Computed values

cubic ZnRhFeTa(110) slab (F-43m), 10.6 Å film / DFT-PBEsol / computed band gap 0.00 eV
orthorhombic IrPTe(010) slab (Pca21), 18.2 Å film / HISS / computed band gap 1.61 eV
orthorhombic VNbCdO6 (Amm2) / DFT-PBEsol / computed band gap 2.32 eV
orthorhombic AlGa2N2As (Imm2) / DFT (LDA) / computed band gap 0.00 eV
triclinic RuAs3(001) slab (P-1), 19.3 Å film / N12-SX / computed band gap 0.00 eV
tetragonal Nb3B2(101) slab (P4/mbm), 7.2 Å film / DFT-r2SCAN / computed band gap 0.00 eV; vs observed: bulk Nb3B2 (P4/mbm): band gap = 0 eV (metallic, no gap)
rhombohedral InZnF6(11-20) slab (R-3), 5.3 Å film / DFT-r2SCAN / computed band gap 0.00 eV
monoclinic Ca2Sr3Ba4(100) slab (C2/m), 9.0 Å film / r2SCAN+SOC / computed band gap 0.00 eV
tetragonal Al2Ca3O6(101) slab (I4/mmm), 3.6 Å film / DFT (LDA) / computed band gap 3.17 eV
orthorhombic Rh5CoMo2 (Amm2) / DFT-HSE06 / computed band gap 0.00 eV
orthorhombic NaCN4H3O (Pmma), 2D slab, 1 layer / rev-vdW-DF2 / computed band gap 4.60 eV
trigonal Hf2S3Se (P-3m1), 2D slab, 1 layer / DFT (LDA) / computed band gap 0.75 eV